First-principles data

Calculations on the reaction Si2H6(g) + H* → SiH3* + SiH4(g) (exchange with a surface group; the two bonds swap partners) at a surface Ge atom on hydrogen-terminated Ge(001)-2×1 surface (cell cross-section 2.56 nm² parallel to the surface) with transition-state theory on ωB97M-V//r2SCAN+rVV10 (remark: not checked against measurements) yield a log10 of the rate of crossing the barrier in s⁻¹ (from the gas at 1 Torr, per free site, 300 °C) of -15.8, a log10 of the rate of crossing the barrier in s⁻¹ (from the gas at 1 Torr, per free site, 400 °C) of -13.0, a log10 of the rate of crossing the barrier in s⁻¹ (from the gas at 1 Torr, per free site, 500 °C) of -10.9, a log10 of the rate constant of crossing the barrier in s⁻¹ (from the adsorbed state, 300 °C) of -9.2, a log10 of the rate constant of crossing the barrier in s⁻¹ (from the adsorbed state, 400 °C) of -5.9 and a log10 of the rate constant of crossing the barrier in s⁻¹ (from the adsorbed state, 500 °C) of -3.4.

Calculations on S on Si's site at the coherent twin boundary on (111) in cubic Si (elemental silicon) [Fd3̄m] (defect charge of 0) with r2SCAN (VASP) yield a relaxation volume (far from the fault) of -1.0 Å³.

Calculations on an O atom (bonded to 2 In and 2 Zn; 2.69 Å from the defect) at an O vacancy holding two H (charge +2; as one H on metal and a hydroxyl; the missing O was bonded to 2 In and 1 Zn; nearest metals In at 2.0 Å, In at 2.1 Å, Zn at 2.3 Å, In at 3.2 Å and Zn at 3.3 Å) in amorphous In-Ga-Zn oxide (In:Ga:Zn = 5:1:3) with r²SCAN (remark: not checked against measurements; a learned potential made the glass; without the cell's charged background, about 0.2 eV higher per unit of positive charge; with the core hole its sign may differ) yield an initial-state O 1s binding-energy shift (relative to its element's mean in the defect-free film) of 0.15 eV and an initial-state O 1s binding-energy shift (relative to the same atom without the defect) of 0.31 eV.

With r2SCAN+rVV10, we obtain for MoO2Cl2 adsorbed on a full inhibitor layer of pyridine (bound by pyridine → C5H4N* + ½ H2; 4.7 per nm²), less one molecule per cell, on bare (110) face of tungsten (cell footprint 1.48 nm²) (remark: not checked against measurements; it binds more strongly between the inhibitors; the adsorbed precursor has a lower state, perhaps behind a barrier; the inhibitors move aside, over an unknown barrier) a molecular adsorption energy (negative if bound) of -2.81 eV.

Calculations on one He atom in amorphous sp²-bonded BN with r2SCAN+rVV10 (remark: not checked against measurements; the glass is a bond-switching model) yield a barrier to permeation (highest point of the easiest path through the glass, relative to the free gas, median over 5 cells) of 1.04 eV, a barrier to permeation with zero-point energy (highest point of the easiest path through the glass, relative to the free gas, median over 5 cells) of 1.11 eV, a barrier to diffusion (highest point of the easiest path through the glass, relative to the lowest site, median over 5 cells) of 1.10 eV and a barrier to diffusion with zero-point energy (highest point of the easiest path through the glass, relative to the lowest site, median over 5 cells) of 1.15 eV.

Calculations on Si(nPr)Cl3 adsorbed on Ru(0001), with a quarter layer of O in hcp hollows (2×2) (molecular adsorption, coverage 0.99 nm⁻²) with r2SCAN+rVV10 (remark: at best metastable, as a reacted form is lower in r2SCAN+rVV10) yield a deformation energy of the surface of 0.03 eV, a deformation energy of the adsorbate of 0.18 eV, an interaction energy of the deformed adsorbate and surface of -1.36 eV and a nonlocal dispersion term of the adsorption energy of -0.72 eV.

With HSE06, we obtain for interstitial He in wurtzite AlN [P63mc] (in the lowest form on its migration path) (remark: not checked against measurements) a relaxation volume (charge 0) of 3.1 Å³.

With r²SCAN, we obtain for diffusion of the Cl_F-V_F complex in fluorite calcium difluoride (path: the lowest for long-range travel, charge +1) (remark: not checked against measurements) a lowest principal value of the saddle's elastic dipole less the ground state's orientation average (positive if it expands the crystal) of -1.0 eV, a middle principal value of the saddle's elastic dipole less the ground state's orientation average (positive if it expands the crystal) of 1.0 eV and a highest principal value of the saddle's elastic dipole less the ground state's orientation average (positive if it expands the crystal) of 6.7 eV.

With r²SCAN, we obtain for hexagonal Si₃N₄ (trisilicon tetranitride) [P6₃/m] (isostructural with β-Si₃N₄, [101̄0] tensile strain under uniaxial stress conditions) a strain energy (at 15% tensile strain) of 244.9 meV/atom, a strain energy (at 17.5% tensile strain) of 327.0 meV/atom, a strain energy (at 20% tensile strain) of 416.6 meV/atom, a strain energy (at 21.2% tensile strain) of 463.2 meV/atom, a strain energy (at 21.6% tensile strain) of 475.3 meV/atom and a strain energy (at 21.9% tensile strain) of 486.9 meV/atom.

With scalar-relativistic Hartree-Fock, we obtain for a neutral Ca atom interacting with a neutral Mn atom in vacuum (lowest electronic state found, unrestricted calculation) (remark: unlike r2SCAN's) a net number of unpaired spins (2.8 Å apart) of 7.

With r2SCAN+rVV10, we obtain for the band of the O-H stretch of OH bonded to two La (mixed with the O-H stretch of OH bonded to three La; one mode per cell) on hydroxylated hexagonal La2O3(0001), with 10.0 OH per nm² (1.2 nm² cell) (remark: one of several forms of this termination) a mean length of the stretching bonds of 0.962 Å and a Cartesian force constant between the bond's two atoms (along the bond) of 49.5 eV/Å².

Calculations on a Sn dopant on a Sb site in cubic gallium(III) antimonide with r2SCAN+rVV10 yield a Bader charge of the Sn atom (defect charge -1) of -0.05 e.

Calculations on the aqueous cleavage of the Si-Si bond of Si(SiH3)F2-SiH3 (a cluster model of silicon) by OH⁻ (3 further explicit waters, etchant at 1 mol/L, associative path) with PBE0-D3(BJ)/SMD//B3LYP-D4 (remark: this method missed its lab check; the change with temperature is unreliable) yield a log10 of the Eyring rate per bond in s⁻¹ (80 °C, 1 mol/L of etchant) of 5.8.

With HSE06, we obtain for V_O plus 2 N replacing 2 neighboring O, near the a-Al₂O₃/a-InGa₃Zn₂O₈ heterointerface (in the amorphous InGa₃Zn₂O₈, 0.3 Å away from interface 1) (remark: one site in one model; the defect moves or rebonds away from this site) a net spin moment (charge state +4) of 0.00 μB.

Calculations on the surface reaction AlHCl* → AlH* + Cl* on the Al-terminated γ-TiAl(110) surface with RPBE//rev-vdW-DF2 yield an activation barrier from the adsorbed reactant of 0.33 eV.

With PBE0-D3(BJ)//ωB97X-D3(BJ), we obtain for gaseous SiOF2 (name: difluorooxosilicon) a vertical ionization energy of 12.08 eV and an adiabatic ionization energy of 11.48 eV.

Calculations on a neutral Sc atom interacting with a neutral Mo atom in vacuum (lowest-energy state found, with respect to the isolated atoms) with scalar-relativistic Hartree-Fock (remark: not checked against measurements) yield an interaction energy (1.2 Å apart) of 49.94 eV, an interaction energy (1.3 Å apart) of 32.76 eV, an interaction energy (1.4 Å apart) of 21.63 eV, an interaction energy (1.5 Å apart) of 14.31 eV, an interaction energy (1.6 Å apart) of 9.821 eV and an interaction energy (1.8 Å apart) of 5.377 eV.

With optB88-vdW//rev-vdW-DF2, we obtain for CH2CHI adsorbed on Pt(111) (remark: the same calculation in rev-vdW-DF2 missed its lab check) an adsorption energy (negative if bound) of -2.09 eV and a formation energy (against CH4(g), HI(g) and H2(g)) of 0.72 eV.

With HSE06 + Boltzmann transport with a constant mean free path, we obtain for C15 Laves phase BaPt₂ (at the r2SCAN equilibrium geometry) (remark: the same calculation in r2SCAN missed its lab check; the mean Hall coefficient's sign depends on the scattering that is assumed) an ordinary weak-field Hall coefficient at 295 K (negative if electron-like) of -3.76 ×10⁻¹⁰ m³/C.

Calculations on gaseous AlHBr2 (name: dibromohydridoaluminium) with CCSD(T)//ωB97X-D3(BJ) yield a vertical ionization energy of 10.97 eV and an adiabatic ionization energy of 10.44 eV.

Calculations on a free-standing (110) film of 4 cation layers cut from tetragonal (P42/nmc) HfO2 (indexed on a 3.6 × 3.6 × 5.2 Å cell, with 2 H2O taken up on each face per 26 Å² cell) with r2SCAN+rVV10 (remark: this method missed its lab check) yield a surface energy (mean of both faces, relative to the crystal and free H2O at 0 K) of -0.25 J/m2.

With transition-state theory on HSE06-D3(BJ)//r2SCAN+rVV10, we obtain for (cyclopentadienyl)tris(dimethylamido)hafnium adsorbed on amorphous SiO2 with 4.1 F per nm² (1.45 nm² cell, gas at 10 Pa) (remark: not checked against measurements; one patch of a glass that a learned potential made; the slab has a lower form) a log10 of the equilibrium fractional coverage by the intact molecule, ignoring reactions (250 °C) of -11.0.

Calculations on SiHF₂ on Mo(321) with rev-vdW-DF2 yield a shortest bond from adsorbate F to surface Mo of 2.29 Å, a shortest bond from adsorbate Si to surface Mo of 2.50 Å, a shortest bond from adsorbate H to surface Mo of 1.86 Å, a longest F-Si bond length within the adsorbate of 1.73 Å and a Si-H bond length within the adsorbate of 1.68 Å.

Calculations on the gas-phase dissociative electron attachment e⁻ + Sn(OH) → Sn⁻ + OH with r2SCAN-D4//ωB97X-D3(BJ) (remark: not checked against measurements) yield a thermochemical threshold energy at 0 K of 2.36 eV.